According to Boltzmann equation in PET-OMat, on a structure that the potential relaxed and DFT didn't, alpha-MnMoO4 (C2/m) (temperature: 300) has a mean width of the phonons, as a share of their frequency, at 300 K by the Boltzmann equation in a learned potential of 7.26 %, a share of the lattice thermal conductivity that is tunnelling between modes at 300 K by the Boltzmann equation in a learned potential of 34.68 %, a share of the heat-carrying phonons' scattering that is by four-phonon collisions at 300 K by the Boltzmann equation in a learned potential of 26.7 % and a free path beyond which half of the heat is carried at 300 K by the Boltzmann equation in a learned potential of 8.6 nm. According to Boltzmann equation in PET-OMat, on a structure that the potential relaxed and DFT didn't, Gd4O4Se3 (#38) (temperature: 300) has a mean width of the phonons, as a share of their frequency, at 300 K by the Boltzmann equation in a learned potential of 1.70 %, a share of the lattice thermal conductivity that is tunnelling between modes at 300 K by the Boltzmann equation in a learned potential of 5.00 %, a share of the heat-carrying phonons' scattering that is by four-phonon collisions at 300 K by the Boltzmann equation in a learned potential of 6.0 % and a free path beyond which half of the heat is carried at 300 K by the Boltzmann equation in a learned potential of 15.9 nm.